Task: estimate the DFT-r2SCAN result for Rh2ZrSn [Pmmn].
Answer: mean Bader charge on rhodium atoms -0.97 e, mean Bader charge on zirconium atoms 1.68 e and mean Bader charge on tin atoms 0.27 e

Task: estimate the DFT-r2SCAN result for RbNaCd3O4 [Cm].
Answer: mean Bader charge on rubidium atoms 0.83 e, mean Bader charge on sodium atoms 0.85 e, mean Bader charge on cadmium atoms 1.14 e and mean Bader charge on oxygen atoms -1.27 e

Task: estimate the r²SCAN+rVV10 result for Mg(IO3)Cl [Cmce].
Answer: mean Bader charge on magnesium atoms 1.77 e, mean Bader charge on iodine atoms 2.74 e, mean Bader charge on chlorine atoms -0.79 e and mean Bader charge on oxygen atoms -1.24 e

Q: What does DFT-r2SCAN give for Na2NpTaN4 [P2/m]?
A: The mean Bader charge on sodium atoms is 0.85 e, the mean Bader charge on neptunium atoms is 2.20 e, the mean Bader charge on tantalum atoms is 2.56 e and the mean Bader charge on nitrogen atoms is -1.61 e.

Task: estimate the DFT-r2SCAN result for ordered Rb0.25Li0.75ZnF3 [Im-3].
Answer: mean Bader charge on rubidium atoms 0.89 e, mean Bader charge on lithium atoms 0.93 e, mean Bader charge on zinc atoms 1.51 e and mean Bader charge on fluorine atoms -0.81 e

Task: estimate the DFT-r2SCAN result for Sc4CoRh3 [P4/mmm].
Answer: mean Bader charge on scandium atoms 1.54 e, mean Bader charge on cobalt atoms -1.39 e and mean Bader charge on rhodium atoms -1.59 e

Q: What does r²SCAN+rVV10 give for C12H11ClFeO [P2_1]?
A: The mean Bader charge on iron atoms is 0.84 e, the mean Bader charge on hydrogen atoms is 0.10 e, the mean Bader charge on carbon atoms is -0.04 e, the mean Bader charge on oxygen atoms is -1.20 e and the mean Bader charge on chlorine atoms is -0.29 e.

Task: estimate the DFT-r2SCAN result for Sc6PtZn3 [P2_1/m].
Answer: mean Bader charge on scandium atoms 1.34 e, mean Bader charge on platinum atoms -2.70 e and mean Bader charge on zinc atoms -1.78 e

Task: estimate the DFT-r2SCAN result for CaPdAlGe2 [I-4m2].
Answer: mean Bader charge on calcium atoms 1.39 e, mean Bader charge on palladium atoms -0.81 e, mean Bader charge on aluminum atoms 1.76 e and mean Bader charge on germanium atoms -1.17 e

Task: estimate the DFT-r2SCAN result for SrMgAl [C2/m].
Answer: mean Bader charge on strontium atoms 1.27 e, mean Bader charge on magnesium atoms 0.70 e and mean Bader charge on aluminum atoms -1.97 e

Q: What does DFT-r2SCAN give for Mn3Pd12In [P4/mmm]?
A: The mean Bader charge on manganese atoms is 0.97 e, the mean Bader charge on palladium atoms is -0.31 e and the mean Bader charge on indium atoms is 0.84 e.

Q: What does r²SCAN+rVV10 give for BaCrSe3 [C222_1]?
A: The mean Bader charge on barium atoms is 1.50 e, the mean Bader charge on chromium atoms is 1.21 e and the mean Bader charge on selenium atoms is -0.90 e.

Task: estimate the DFT-r2SCAN result for Mo2Co3Ir3 [P-6m2].
Answer: mean Bader charge on molybdenum atoms 0.99 e, mean Bader charge on cobalt atoms 0.07 e and mean Bader charge on iridium atoms -0.73 e

Q: What does r²SCAN+rVV10 give for CoV2Te6 [C2/m]?
A: The mean Bader charge on cobalt atoms is 0.15 e, the mean Bader charge on vanadium atoms is 1.11 e and the mean Bader charge on tellurium atoms is -0.39 e.

Task: estimate the r²SCAN+U result for double perovskite Ca2CoTeO6.
Answer: mean Bader charge on calcium atoms 1.61 e, mean Bader charge on cobalt atoms 1.45 e, mean Bader charge on tellurium atoms 3.41 e and mean Bader charge on oxygen atoms -1.35 e

Task: estimate the r²SCAN+rVV10 result for ZrBr [R-3m].
Answer: mean Bader charge on zirconium atoms 0.68 e and mean Bader charge on bromine atoms -0.68 e